compound, system, theory, remark, nearest Cu neighbour distance from the In solute [angstrom], nearest Al neighbour distance from the In solute [angstrom], atoms-in-molecules (AIM) charge of the In solute atom [e], Voronoi cell volume of the In solute [Å3]
In substituting for Cu at the (211) twin boundary in θ-CuAl2, "most stable site, one solute atom per 0.74 nm²", r²SCAN, "a lower, rearranged form isn't counted", 2.46, 2.73, -0.72, 15.3